* o-hafnia in Pca2_1, lanthanum–fluorine defect pair (La_Hf–F_O), charge +1, spin 1/2, on the O site with 3 Hf at a mean 2.10 Å, about C1 symmetry: PBEsol on HSE06 geometries (remark: a lower, rearranged state exists; the electron may be partly the host's own) net spin on all the F atoms 0.00 electrons, net spin on all the Hf atoms -0.01 electrons, net spin on all the La atoms 0.04 electrons, net spin on all the O atoms 0.98 electrons
* HfZrO4 (HZO) in Pc, yttrium–fluorine defect pair (Y_Hf–F_O), polar orthorhombic phase, Hf and Zr in alternate (001) planes, charge -1, spin 1/2, on the O site with 1 Hf and 2 Zr at a mean 2.11 Å, about C1 symmetry: r2SCAN on HSE06 geometries (remark: this charge is never the stable one) net spin on all the F atoms 0.01 electrons, net spin on all the Hf atoms 0.14 electrons, net spin on all the O atoms 0.30 electrons, net spin on all the Y atoms 0.00 electrons, net spin on all the Zr atoms 0.54 electrons
* wurtzite GaN in P63mc, Zn on Ga's site next to interstitial F, charge -1, spin 1/2, about Cs symmetry: HSE06 net spin on all the F atoms 0.07 electrons, net spin on all the Ga atoms -0.01 electrons, net spin on all the N atoms 0.94 electrons, net spin on all the Zn atoms 0.00 electrons